First-principles data

compound & theory & remark & distance to the closest Mn atom at the transition state for the easiest surface hop [Å] & saddle-point height over the outermost atom of the clean surface, lowest-energy hopping path [Å] & atoms-in-molecules (AIM) charge at the saddle point of the minimum-barrier hop [e] & absolute Hirshfeld spin moment of the adatom at the saddle point of the easiest hop [μB] \\
\hline
single Co adatom on Ru(0001) with Mn in a quarter of its top layer & PBEsol & the added element's arrangement is assumed & 2.21 & 1.65 & 0.05 & 1.91 \\